| formula | system | method | remark | result |
|---|---|---|---|---|
| a-Ga-Zn-O (cation ratio Ga:Zn = 2:1) | Ga atom (bonded to 5 O; 2.44 Å from the defect) at interstitial H (charge +1; as a hydroxyl; nearest metals Zn at 2.3 Å, Ga at 2.4 Å, Zn at 2.8 Å, Ga at 3.0 Å and Ga at 3.1 Å) | HSE06 on r2SCAN geometries | such values missed their lab check; a learned potential made the glass | ⁷¹Ga quadrupolar coupling constant C_Q -11.4 MHz |
| amorphous In-Ga oxide (In:Ga = 1:1) | Ga atom (bonded to 4 O; 3.96 Å from the defect) at interstitial H (charge +1; as a hydroxyl; nearest metals Ga at 2.4 Å, Ga at 2.7 Å, In at 2.8 Å, In at 2.8 Å and In at 2.8 Å) | HSE06 on r2SCAN geometries | such values missed their lab check; a learned potential made the glass | ⁷¹Ga quadrupolar coupling constant C_Q -26.9 MHz |
| amorphous Ga-Zn oxide (Ga:Zn = 5:1) | Ga atom (bonded to 6 O at 1.91 to 2.10 Å), defect-free, quenched sample 3 | LAK on r2SCAN geometries | such values missed their lab check; a learned potential made the glass | ⁷¹Ga quadrupolar coupling constant C_Q 17.1 MHz |
| a-Ga-Zn-O (cation ratio Ga:Zn = 1:2) | Ga atom (neighbours O at 1.82, 1.83 and 1.85 Å; H at 1.71 Å; nearest metal Zn at 3.07 Å; 1.71 Å from the defect) at an O vacancy holding one H (charge +1; as H on metal; the missing O was bonded to 3 Ga; nearest metals Ga at 1.8 Å, Ga at 1.9 Å, Ga at 2.5 Å, Zn at 3.4 Å and Zn at 3.6 Å) | LAK on r2SCAN geometries | such values missed their lab check; a learned potential made the glass; includes a lasting rearrangement of the glass | ⁷¹Ga quadrupolar coupling constant C_Q 22.8 MHz; asymmetry η_Q of the quadrupole coupling tensor 0.57 |
| InGaZnO4 in the amorphous phase | Ga atom (bonded to 4 O; 3.84 Å from the defect) at interstitial H (charge -1; as H on metal; nearest metals Zn at 1.6 Å, In at 1.9 Å, Zn at 2.5 Å, Ga at 3.5 Å and Ga at 3.5 Å) | HSE06 on r2SCAN geometries | such values missed their lab check; a learned potential made the glass; usually not the lowest form at this charge | ⁷¹Ga quadrupolar coupling constant C_Q -19.3 MHz |
| Ga2O3 in the amorphous phase | Ga atom (bonded to 5 O; to 4 O without the defect; 3.43 Å from the defect) at an O vacancy (charge +2; the missing O was bonded to 3 Ga; nearest metals Ga at 1.9 Å, Ga at 1.9 Å, Ga at 2.0 Å, Ga at 3.1 Å and Ga at 3.2 Å) | LAK on r2SCAN geometries | such values missed their lab check; a learned potential made the glass | ⁷¹Ga quadrupolar coupling constant C_Q 14.8 MHz |
| a-In-Ga-O (cation ratio In:Ga = 1:5) | Ga atom (bonded to 4 O; 3.47 Å from the defect) at an O vacancy (charge +2; the missing O was bonded to 3 Ga; nearest metals Ga at 1.9 Å, Ga at 1.9 Å, Ga at 2.0 Å, Ga at 3.5 Å and Ga at 3.6 Å) | LAK on r2SCAN geometries | such values missed their lab check; a learned potential made the glass | ⁷¹Ga quadrupolar coupling constant C_Q -13.6 MHz |
| a-In-Ga-O (cation ratio In:Ga = 2:1) | Ga atom (neighbours O at 1.89, 1.95, 1.97 and 1.98 Å; H at 1.65 Å; nearest metal Ga at 3.10 Å; 1.65 Å from the defect) at an O vacancy holding one H (charge +1; as H on metal; the missing O was bonded to 1 In and 2 Ga; nearest metals In at 1.6 Å, Ga at 1.9 Å, Ga at 3.2 Å, In at 3.2 Å and Ga at 3.3 Å) | LAK on r2SCAN geometries | such values missed their lab check; a learned potential made the glass; includes a lasting rearrangement of the glass; the sign means little, as η is near 1 | ⁷¹Ga quadrupolar coupling constant C_Q 9.8 MHz; asymmetry η_Q of the quadrupole coupling tensor 0.92 |
| amorphous In-Ga-Zn oxide (In:Ga:Zn = 2:3:1) | Ga atom (bonded to 5 O; 2.34 Å from the defect) at interstitial H (charge -1; as a hydroxyl; nearest metals Ga at 2.3 Å, Ga at 2.3 Å, Ga at 2.7 Å, In at 2.8 Å and In at 2.9 Å) | HSE06 on r2SCAN geometries | such values missed their lab check; a learned potential made the glass; metals trap two of the electrons, and in HSE06 such forms are almost never as stable as charge +1 | ⁷¹Ga quadrupolar coupling constant C_Q -17.6 MHz |
| amorphous mixed oxide of indium, gallium and zinc in the atomic proportions 1:3:6 | Ga atom (bonded to 4 O; 3.42 Å from the defect) at an O vacancy holding one H (charge +1; as H on metal; the missing O was bonded to 1 Ga and 3 Zn; nearest metals Ga at 1.8 Å, Zn at 2.0 Å, Zn at 2.3 Å, Zn at 2.8 Å and Ga at 3.4 Å) | HSE06 on r2SCAN geometries | such values missed their lab check; a learned potential made the glass; the sign means little, as η is near 1 | ⁷¹Ga quadrupolar coupling constant C_Q -7.8 MHz |
| amorphous In-Ga-Zn oxide (In:Ga:Zn = 3:2:1) | Ga atom (bonded to 4 O; 3.36 Å from the defect) at an O vacancy holding one H (charge -1; as H on metal; the missing O was bonded to 2 In and 1 Ga; nearest metals Ga at 1.7 Å, In at 1.8 Å, In at 2.2 Å, Ga at 3.1 Å and Ga at 3.4 Å) | r2SCAN | such values missed their lab check; a learned potential made the glass; it may ionize in a larger cell; metals trap two of the electrons, and in HSE06 such forms are almost never as stable as charge +1 | ⁷¹Ga quadrupolar coupling constant C_Q 20.5 MHz; asymmetry η_Q of the quadrupole coupling tensor 0.83 |
| a-In-Ga-O (cation ratio In:Ga = 1:2) | Ga atom (neighbours O at 1.82, 1.86 and 1.86 Å; H at 1.61 Å; nearest metal Ga at 3.02 Å; 1.61 Å from the defect) at an O vacancy holding one H (charge -1; as H on metal; the missing O was bonded to 3 Ga; nearest metals Ga at 1.9 Å, Ga at 2.1 Å, Ga at 2.4 Å, Ga at 2.7 Å and Ga at 3.4 Å) | LAK on r2SCAN geometries | such values missed their lab check; a learned potential made the glass; it may ionize in a larger cell; metals trap two of the electrons, and in HSE06 such forms are almost never as stable as charge +1 | ⁷¹Ga quadrupolar coupling constant C_Q 12.1 MHz; asymmetry η_Q of the quadrupole coupling tensor 0.78 |
| amorphous In-Ga-Zn oxide (In:Ga:Zn = 1:2:1) | Ga atom (bonded to 4 O; 3.09 Å from the defect) at interstitial H (charge -1; as a hydroxyl; nearest metals Zn at 2.2 Å, Ga at 2.2 Å, In at 2.7 Å, Zn at 2.8 Å and Ga at 3.1 Å) | LAK on r2SCAN geometries | such values missed their lab check; a learned potential made the glass; metals trap two of the electrons, and in HSE06 such forms are almost never as stable as charge +1 | ⁷¹Ga quadrupolar coupling constant C_Q 8.8 MHz |
| a-Ga-Zn-O (cation ratio Ga:Zn = 1:1) | Ga atom (bonded to 5 O; 2.61 Å from the defect) at interstitial H (charge -1; as a hydroxyl; nearest metals Zn at 2.6 Å, Ga at 2.6 Å, Zn at 2.7 Å, Zn at 2.8 Å and Ga at 2.9 Å) | HSE06 on r2SCAN geometries | such values missed their lab check; a learned potential made the glass; metals trap two of the electrons | ⁷¹Ga quadrupolar coupling constant C_Q -12.7 MHz |
| amorphous In-Ga-Zn oxide (In:Ga:Zn = 2:1:2) | Ga atom (bonded to 4 O; 3.96 Å from the defect) at an O vacancy holding one H (charge -1; as H on metal; the missing O was bonded to 2 In and 2 Zn; nearest metals In at 2.0 Å, Zn at 2.0 Å, In at 2.1 Å, Zn at 2.3 Å and Ga at 3.4 Å) | r2SCAN | such values missed their lab check; a learned potential made the glass; it may ionize in a larger cell; metals trap two of the electrons, and in HSE06 such forms are almost never as stable as charge +1 | ⁷¹Ga quadrupolar coupling constant C_Q -18.6 MHz; asymmetry η_Q of the quadrupole coupling tensor 0.80 |
| amorphous In-Ga-Zn oxide (In:Ga:Zn = 1:4:1) | Ga atom (bonded to 4 O; 2.26 Å from the defect) at an O vacancy (charge +2; the missing O was bonded to 3 Ga; nearest metals Ga at 2.3 Å, Ga at 2.3 Å, Ga at 2.9 Å, Zn at 3.0 Å and Ga at 3.0 Å) | HSE06 on r2SCAN geometries | such values missed their lab check; a learned potential made the glass; includes a lasting rearrangement of the glass | ⁷¹Ga quadrupolar coupling constant C_Q 23.5 MHz |
| amorphous mixed oxide of indium, gallium and zinc in the atomic proportions 1:3:2 | Ga atom (bonded to 4 O; 3.63 Å from the defect) at an O vacancy holding two H (charge 0; as two H on metals; the missing O was bonded to 1 Ga and 3 Zn; nearest metals Zn at 1.7 Å, Zn at 2.0 Å, Ga at 2.3 Å, Zn at 2.9 Å and Ga at 3.2 Å) | r2SCAN | such values missed their lab check; a learned potential made the glass; the sign means little, as η is near 1 | ⁷¹Ga quadrupolar coupling constant C_Q -20.4 MHz; asymmetry η_Q of the quadrupole coupling tensor 0.99 |
| a-In-Ga-O (cation ratio In:Ga = 3:1) | Ga atom (bonded to 5 O at 1.86 to 2.01 Å), defect-free, melt-quenched sample 5 | r2SCAN with semicore states | such values missed their lab check; a learned potential made the glass | ⁷¹Ga quadrupolar coupling constant C_Q 8.8 MHz |